crystal; case; theory; remark; isotropic ¹³C hyperfine coupling a [MHz]; axial ¹³C hyperfine coupling b (A∥ = a + 2b) [MHz]
cubic diamond (C); Ag at a substitutional site (AgC), charge -2, spin 1/2, about Cs symmetry, nucleus: C with 3 C at 1.48 to 1.49 Å and 1 Ag at 1.91 Å, with the most spin; r²SCAN on HSE06 geometries; in a test radical the isotropic part was over 25% off the all-electron value; 84.2; 45.5